DFT results

r2SCAN run on (110)-oriented Eu₂GeB₂O₈ surface in Pbcn, outermost layer O (out of GeO₂), subsurface GeO (out of GeO₂) and BO finished: outward shift δz of outer O atoms with respect to mid-slab = 0.29 angstrom